aqueous [AsO2(C3H2O4)(OH)]²⁻, tetrahedral, singlet, ligand bound by 1 carboxyl O; ligand, in any protonation state: malonate by ωB97M-V/SMD//B3LYP-D4 with no outer waters → Wiberg bond order between arsenic and the coordinated carboxyl oxygen 0.54, min. WBI(As=O) 1.13, highest As–oxo Wiberg bond order 1.14, As–hydroxido Wiberg BO 0.77